Simulation summary

polar orthorhombic Hf0.5Zr0.5O2 (space group 29) with cation-site Ba at 3.12% and compensating O vacancies on 1.56% of the O sublattice ((001) thin film under 0% epitaxial strain, equal biaxial, one Zr16Hf15BaO63 SQS supercell, single-domain, Cartesian 1 along the longest lattice vector of the polar cell, 3 along +P with fluorite as the zero of polarization) was studied in r²SCAN+rVV10 (remark: not checked against measurements), where its e33 equals -1.51 C/m2, its e31 equals -1.58 C/m2, its e32 equals -1.79 C/m2, its e15 equals -0.25 C/m2 and its e24 equals 0.60 C/m2.
Within PBEsol, polar orthorhombic (Pca21) HfO2 with Lu on 6.25% of the cation sites and compensating vacancies on 1.56% of the O sites (stress-free, one quasi-random Hf30Lu2O63 cell, single domain, axis 1 the long one and 3 along the polarization as counted from fluorite) (remark: not checked against measurements) is found to have an e33 of -1.21 C/m2, an e31 of -1.30 C/m2, an e32 of -1.29 C/m2, an e15 of -0.18 C/m2 and an e24 of 0.65 C/m2.